Calculations on Pb5SrTe6 (C2/m, No. 12) with vdW-DF-cx yield a formation energy of -0.64 eV/atom.

Calculations on O4TaTi (I41md, No. 109) with r²SCAN+rVV10 yield a formation energy of -3.20 eV/atom.